1. thermal ALD growth of MoSi2 on the silicon-terminated (112) face of tetragonal MoSi2 by alternating exposures to Mo((CH3)3CN)2(N(CH3)2)2 (first) and Si3H8 (second), doses: 10 Pa for 2 s then 100 Pa for 10 s, with 5 s purges: a mean-field microkinetic model on r²SCAN+rVV10//rev-vdW-DF2 (worse than guessing on published processes) (remark: this model missed its lab check; growth from the precursor alone may be false; the model has no sink for the precursor's carbon, so any that stays limits growth; saturation is unsure, as dense layers rebuild the surface; no growth of MoSi2, with solid Si3N4 favoured; that may be false, as this functional puts deposition too far uphill; not yet steady) net Mo atom uptake per ALD cycle at 200 °C 0.018 atoms/nm², net Si atom uptake per ALD cycle at 200 °C 0.035 atoms/nm²
2. thermal ALD process for Mo3Si with MoI4 as the first precursor and SiH4 as the second reactant on Si-terminated Mo3Si(110), doses: 10 Pa for 2 s then 100 Pa for 10 s, with 5 s purges: a mean-field microkinetic model on RPBE//rev-vdW-DF2 (worse than guessing on published processes) (remark: this model missed its lab check; growth from the precursor alone may be false; some by-products' volatility is assumed; unlimited, CVD-like growth from an endless supply of gas, off the film's composition; the amount may depend on the film's assumed reach) net Mo atom uptake per ALD cycle at 200 °C 40 atoms/nm², net Si atom uptake per ALD cycle at 200 °C 80 atoms/nm²
3. Mo deposition on an Mo(110) substrate by thermal ALD with sequential exposures to Mo(C6H6)2 and then N2O, doses: 10 Pa for 2 s then 100 Pa for 10 s, with 5 s purges: a mean-field microkinetic model on rev-vdW-DF2 (worse than guessing on published processes) (remark: this model missed its lab check; the model has no sink for the precursor's carbon, so any that stays limits growth; saturation is unsure, as dense layers rebuild the surface; unlimited, CVD-like growth from an endless supply of gas, with solid C favoured; the precursor alone deposits more if its residues can form a compound) net Mo atom uptake per ALD cycle at 400 °C 44 atoms/nm²